First-principles data

The (100) surface of WGeSi [I4mm] (4.9 Å film) was studied in DFT (PBE), where its E_vac − E_F equals 4.7 eV.